Calculated properties

Task: estimate the HSE result for Al on Si's site next to interstitial Co in diamond cubic Si in Fd-3m (charge 0, spin 1, about C3v symmetry, nucleus: Si with 4 Si at 2.35 to 2.36 Å, 4.48 Å from the atom with the most spin, mean of 6 alike).
Answer: spin density integrated over the atom's Voronoi cell 0.007 electrons, local s-channel spin population (PAW-sphere projection) 0.001 electrons and site-projected net spin of p character (PAW sphere) 0.002 electrons